Au$_5$Pt$_2$La$_4$ (P2/m) was studied in DFT-r2SCAN, where its absorption cross section per particle volume (C$_{abs}$/V) for a small sphere immersed in water, 400 to 700 nm equals 19 μm²/μm³ and its absorption cross section per particle volume (C$_{abs}$/V) for a small sphere immersed in water, 700 to 1350 nm equals 8.1 μm²/μm³.

Pb$_2$Mg$_2$NaCs$_3$ (Pm) was studied in r2SCAN shifted to the HSE06 gap+SOC, where its RI at 589 nm (37° from the c axis) equals 3.01, its RI at 589 nm (along b) equals 2.86 and its refractive index at 589 nm in a direction 25° from the a axis equals 2.47.

K3Na3ScBr8 (R-3m) was studied in DFT-HSE06, where its calculated E$_g$ equals 1.6 eV.

Within DFT-r2SCAN, Ga$_8$Co$_2$Eu (Pbam) is found to have a mean Bader atomic volume of europium of 18.7 Å3, a mean Bader atomic volume of cobalt of 13.4 Å3 and a mean Bader atomic volume of gallium of 16.2 Å3.

Within DFT-r2SCAN, CuRu$_2$Lu$_3$ (P4/mmm) is found to have an electronic DOS at the Fermi energy of 0.53 per eV per atom.

ordered LaGa$_{0.5}$Al$_{0.5}$ (P4/mmm) was studied in DFT-r2SCAN, where its mean Bader atomic volume of lanthanum equals 25.1 Å3, its mean Bader atomic volume of gallium equals 28.9 Å3 and its mean Bader atomic volume of aluminum equals 30.0 Å3.

VZrSr$_2$O$_6$ (P-1) was studied in r2SCAN+U, where its conduction-band effective mass equals 1.20 m0.

Within DFT-HSE06, Os$_2$NBr$_8$ (C2/m) is found to have a calculated E$_g$ of 0.8 eV.